DFT results

DFT (r2SCAN) gives KAlTe2 [I4/mcm] a ρ of 4.07 g/cm^3, an energy above the convex hull of competing phases of -68 meV atom⁻¹ and a cohesive energy of 3.21 eV atom⁻¹. DFT (r2SCAN) gives Bi$_{2}$O$_{6}$PdZn [P2$_{1}$/c, monoclinic] a net magnetization of 0.0 Bohr magnetons per atom. DD-r²SCANH with spin-orbit coupling gives InGaS2 [P-1] an E$_{g}$^dir − E$_{g}$ (DD-r2SCANH) of 0.22 eV. DFT (r2SCAN) predicts that HfOs$_{2}$Ti [P4/mmm, tetragonal] has a ΔH$_{f}$ of -0.8 eV atom⁻¹. DFT (r2SCAN) gives Ba$_{2}$HgO$_{6}$Sb [R-3, rhombohedral] a net magnetization of 0.0 Bohr magnetons per atom. DFT-PBEsol gives MgNbNi$_{2}$Sb$_{2}$ [P-4m2, tetragonal] an intrinsic resistivity at 300 K of 46 micro-ohm cm. DFT (r2SCAN) gives CaLa2O3Te [C2/m] a r2SCAN-calculated ε$_{inf}$ of 5.17. DFT (r2SCAN) predicts that CaLiNb [P4/nmm, tetragonal] has an atomic volume of 25 A^3/atom. r²SCAN with independent particles and HSE06's gap predicts that Hg$_{7}$O$_{36}$Sr$_{5}$Ti$_{12}$ [Immm, orthorhombic] has a high-frequency dielectric constant ε$_{∞}$ in the independent-particle approximation of 5.99, a constringence of 12.9, a polarization anisotropy of the absorption onset of 0.22 eV, a theoretical maximum solar cell efficiency for a film 500 nm thick of 2.7 % and an absorption coefficient at 589 nm of 0.00 per μm. r²SCAN+rVV10 gives MgSe$_{2}$Zn [I-42d, tetragonal] a ρ of 4.25 g/cm^3, an energy above the convex hull of competing phases of 25 meV atom⁻¹ and a cohesive energy of 3.35 eV atom⁻¹. DFT (r2SCAN) gives GePt$_{2}$Sr [R-3m, rhombohedral] an atomic volume of 22 A^3/atom. DFT (r2SCAN) predicts that B$_{3}$K$_{4}$N$_{3}$ [P321, trigonal] has an atomic volume of 34 A^3/atom. hybrid DFT (HSE06) predicts that HgLi$_{2}$SiTe$_{4}$ [I-42m, tetragonal] has a ΔH$_{f}$ of -0.6 eV atom⁻¹. r²SCAN+rVV10 predicts that Ti2NbAu [P42/mmc] has an atomic volume of 17 A^3/atom. crystal optics for second-harmonic generation (r²SCAN's bands, shifted to HSE06's gap) gives argyrodite BrLi$_{6}$O$_{5}$P a 532 nm birefringence of 0.000. DFT (r2SCAN) gives YNbCo2Ge2Si2 [Immm] a ΔH$_{f}$ of -0.6 eV atom⁻¹. r²SCAN, of the electrons alone, at long wavelengths gives BiLiSe$_{2}$ [Fd-3m, cubic] a birefringence Δn of 0.000 and a refractive index (RI) of 3.257. DFT (r2SCAN) predicts that Al$_{2}$CaO$_{8}$Si$_{2}$ [P2$_{1}$, monoclinic] has an optical dielectric constant of 2.48, a frequency of the lowest-lying optical mode of 58 cm⁻¹, a highest zone-centre vibrational frequency including the LO shift of 1162 cm⁻¹ and a reciprocal effective permittivity for polarons (1/ε∞ − 1/ε0) of 0.235. DFT (r2SCAN) predicts that AuBa$_{2}$Pt [Amm2, orthorhombic] has an atomic volume of 32 A^3/atom. hybrid DFT (HSE06) predicts that vacancy-ordered double perovskite Cs$_{2}$I$_{6}$Ti has a theoretical direct band gap of 1.82 eV. DFT (r2SCAN) predicts that Al$_{2}$HgZn$_{3}$ [P6$_{3}$/mmc, hexagonal] has an atomic volume of 17 A^3/atom. r²SCAN+rVV10 predicts that AlCsIn$_{4}$Te$_{8}$ [C2/m, monoclinic] has an atomic volume of 34 A^3/atom. DD-r²SCANH with spin-orbit coupling gives InO$_{10}$Sn$_{2}$Ta$_{3}$ [P4/mmm, tetragonal] a theoretical band gap E$_{g}$ of 2.9 eV. DFT (r2SCAN) predicts that YbZn [Cmcm, orthorhombic] has a ρ of 8.32 g/cm^3, an energy above the convex hull of competing phases of 61 meV atom⁻¹, a cohesive energy of 2.05 eV atom⁻¹ and a density of states at the Fermi energy of 1.31 per eV per atom.